DFT results

F_O defect in amorphous InGaZnO4 with a low mass density of 5.53 g cm⁻³, at an O site originally bonded to Ga at 1.90 Å, Zn at 2.02 Å, In at 2.11 Å, Zn at 2.12 Å by HISS (remark: a learned potential made the glass; not checked against measurements; one site in one model) => reaction energy Er for occupying the vacant O site from ½F2 (charge state going from 0 to +1, electron chemical potential at the CBM, negative if downhill) -4.32 eV, reaction energy Er for occupying the vacant O site from ½F2 (charge state going from +2 to +1, electron chemical potential at the CBM, negative if downhill) -4.56 eV